1. C6H8N2O2 [P21/c, #14], (001) biaxial strain, ε = +2.4%: r2SCAN+D3(BJ) hole effective mass (harmonic mean over directions) 2.982 m_0
2. ZrTaNb [P3m1, #156], (0001) biaxial strain, ε = -3.6%: r2SCAN density of electronic states g(E) within roughly 0.2 eV on either side of the Fermi level 1.194 states/eV per atom, mean carrier speed at the Fermi energy 3.218 10⁵ m/s, total energy per atom referenced to zero strain 35.27 meV/atom, direction-averaged in-plane stress σip (positive for tension) -7.740 GPa
3. MnScSb2 [P-3m1, #164]: r2SCAN bulk modulus 63 GPa
4. AuPTe [Cm, #8], -2.4% uniaxial strain parallel to [010]: MGGAC density of electronic states g(E) within roughly 0.2 eV on either side of the Fermi level 0.253 states/eV per atom
5. BeCuGaSe3 [Cc, #9]: TPSS (remark: doubtful) hole effective mass (harmonic mean over directions) 0.378 m_0
6. C14H4S12 [P-1, #2]: rVV10 (remark: doubtful) hole effective mass (harmonic mean over directions) 1.414 m_0
7. rhombohedral perovskite LaGaO3, under +3.6% shear between [0001] and [1-100]: OFR2 electron band mass 0.47 m_0
8. Zr3W2 [I4/mmm, #139], -1.6% uniaxial strain parallel to [001]: HSE06 density of electronic states g(E) within roughly 0.2 eV on either side of the Fermi level 0.901 states/eV per atom, total energy per atom referenced to zero strain 1.459 meV/atom, longitudinal stress in uniaxial tension (+) or compression (−) -1.125 GPa